First-principles data

crystal; space group; theory; result
Sr5Ga5Si3H2; R3m; GGA-PBEsol; "electron-phonon-coupling-weighted log-average phonon energy 9.7 meV; London magnetic penetration depth of the defect-free crystal 89 nm; clean-limit coherence length 190 nm; relative spread of the superconducting gap Δ_k across the Fermi surface 138 %; λ⟨ω²⟩ 221 meV²"
PdSn2; Fm-3m, no. 225; GGA-PBEsol; "electron-phonon-coupling-weighted log-average phonon energy 9.6 meV; London magnetic penetration depth of the defect-free crystal 36 nm; clean-limit coherence length 3725 nm; λ⟨ω²⟩ 58 meV²"
BaAu; Fm-3m; GGA-PBEsol; "electron-phonon-coupling-weighted log-average phonon energy 6.5 meV; λ⟨ω²⟩ 17 meV²"
Ac3Ir; P-3m1, no. 164; GGA-PBEsol; "electron-phonon-coupling-weighted log-average phonon energy 4.8 meV; London magnetic penetration depth of the defect-free crystal 91 nm; clean-limit coherence length 351 nm; relative spread of the superconducting gap Δ_k across the Fermi surface 92 %; λ⟨ω²⟩ 21 meV²"
Au2TlSb; P-6m2, no. 187; GGA-PBEsol; "electron-phonon-coupling-weighted log-average phonon energy 6.0 meV; London magnetic penetration depth of the defect-free crystal 38 nm; clean-limit coherence length 1269 nm; λ⟨ω²⟩ 37 meV²"
Ti2Be2Ge; Cmmm, no. 65; GGA-PBEsol; "electron-phonon-coupling-weighted log-average phonon energy 25.3 meV; λ⟨ω²⟩ 304 meV²"
HfB; Cmcm, no. 63; GGA-PBEsol; "electron-phonon-coupling-weighted log-average phonon energy 24.6 meV; London magnetic penetration depth of the defect-free crystal 46 nm; clean-limit coherence length 3130 nm; λ⟨ω²⟩ 484 meV²"
Ta2NbGaB4; P3m1, no. 156; GGA-PBEsol; "electron-phonon-coupling-weighted log-average phonon energy 28.5 meV; London magnetic penetration depth of the defect-free crystal 41 nm; clean-limit coherence length 1535 nm; λ⟨ω²⟩ 845 meV²"
AcNiSn2; Cmcm, no. 63; GGA-PBEsol; "electron-phonon-coupling-weighted log-average phonon energy 10.2 meV; λ⟨ω²⟩ 54 meV²"
Nb4W; Fmmm, no. 69; GGA-PBEsol; "electron-phonon-coupling-weighted log-average phonon energy 14.5 meV; London magnetic penetration depth of the defect-free crystal 34 nm; clean-limit coherence length 57 nm; relative spread of the superconducting gap Δ_k across the Fermi surface 43 %; λ⟨ω²⟩ 283 meV²"